Simulation summary

[PET-OMAD-S (machine-learned potential)] orthorhombic MgPt₅ in Cmmm, +0.75% strain applied along the [100] axis: average volume per atom = 15.0 Å^3/atom
[BEEF-vdW] tetragonal BaCuSn₃ in I4mm, -0.5% (100) biaxial strain: average volume per atom = 28.2 Å^3/atom
[r2SCAN] orthorhombic Nb₈Sn in Fmmm: DOS near EF (about ±0.2 eV) = 1.001 states/eV per atom
[r2SCAN] rhombohedral Tl₂Ga₂AlAs₅ in R3m: average volume per atom = 25.8 Å^3/atom
[PBEsol] trigonal Ga₄Al₂PSb₅ in P3m1: c44 = 25.54 GPa, VRH Poisson's ratio = 0.265, empirically estimated Vickers hardness = 4.716 GPa, isotropic aggregate VP = 4.441 km/s, aggregate shear-wave velocity VS = 2.511 km/s, elastic-constant Debye temperature TD = 276.6 K
[PET-OMAD-S (machine-learned potential)] RuAl2 in Cmcm: arithmetic mean of the Voigt and Reuss shear moduli = 96.39 GPa, Hill Young's modulus EH = 241.9 GPa, energy per atom referenced to the I4/mmm structure = 18.86 meV per atom, VRH Poisson's ratio = 0.255, isotropic aggregate VP = 6.825 km/s, aggregate shear-wave velocity VS = 3.914 km/s
[rev-vdW-DF2] 1T-HfSe₂ in P3̄m1, under 1.5 GPa pressure: lowest Γ-point phonon frequency excluding acoustic modes (imaginary reported as negative) = 98.27 cm⁻¹
[PET-OMat-S (machine-learned potential)] orthorhombic Ti₄LiCu in Cmmm: lowest Γ-point phonon frequency excluding acoustic modes (imaginary reported as negative) = 126.8 cm⁻¹
[PET-OMat-S (machine-learned potential)] tetragonal LuRuSn in P4/nmm: c44 = 10.62 GPa, VRH Poisson's ratio = 0.341
[r2SCAN] tetragonal AlZrZn₂ in P4/mmm: lowest Γ-point phonon frequency excluding acoustic modes (imaginary reported as negative) = 132.2 cm⁻¹
[PET-MAD-S 1.6 (machine-learned potential)] monoclinic Sc₃Al₂N₅ in C2/m: average volume per atom = 10.1 Å^3/atom
[r2SCAN] orthorhombic LuNbGe₄ in Amm2: calculated electronic band gap = 0.00 eV
[HSE06] LaMgAg2In2 in P-3m1: DOS near EF (about ±0.2 eV) = 0.530 states/eV per atom, arithmetic mean of the Voigt and Reuss shear moduli = 23.13 GPa, Hill Young's modulus EH = 61.49 GPa, c11 = 105.6 GPa, c12 = 44.50 GPa, c13 = 47.53 GPa
[PBEsol] orthorhombic CsKGaCl₅ in Imm2 (remark: doubtful: the cell and its end members may not have kept one structure): Cs₂GaCl₅–K₂GaCl₅ mixing energy (I4mm endmembers as reference) = 6.599 meV per atom
[HSE06] orthorhombic BaSnSSe in Pmm2: calculated Eg^dir = 0.775 eV
[B1WC] NbPtGa in F-43m: calculated Eg^dir = 1.246 eV
[r2SCAN+D4] orthorhombic CsAuZnTe₂ in Cmme (remark: doubtful): conduction-band effective mass = 0.30 m_0
[PET-OMAD-S (machine-learned potential)] trigonal MgPb₂S₃ in P3m1 (remark: without LO-TO splitting): maximum zone-center phonon frequency (no LO-TO splitting) = 362 cm⁻¹
[TM] monoclinic InAl₇N₅P₃ in Pm (remark: doubtful: the gap is so narrow that the bands may be inverted): hole eff. mass (directional harmonic avg.) = 0.466 m_0
[rigid-ion Morse (force field)] cubic MgO in Fm3̄m, -2% strain applied along the [001] axis: ΔE vs. the undeformed cell = 3.124 meV per atom, uniaxial normal stress (compression negative) = -5.434 GPa
[LDA] half-Heusler LiAlSi: K0 = 69 GPa
[OFR2] rhombohedral SrRuPb₂O₆ in R3̄: formation energy per atom = -1.51 eV atom⁻¹
[PET-MAD-S 1.6 (machine-learned potential)] Hf3NbRh2 in P4/mmm: c44 = 58.77 GPa, VRH Poisson's ratio = 0.357
[PBEsol] Sb3GaN2As2 in Cmm2, on the lattice of In3GaN2As2 (remark: without LO-TO splitting): maximum zone-center phonon frequency (no LO-TO splitting) = 613 cm⁻¹